Calculated properties

* SrMg5Sn2O (strontium magnesium tin oxide) (Cm): MS-PBEl (remark: doubtful: it includes the strain energy of another functional's geometry) enthalpy of formation -0.63 eV atom⁻¹
* hexagonal GeSb4Te7 (P-3m1), Ru substituting for Ge, 1 in 4: rVV10 substitution energy 1.01 eV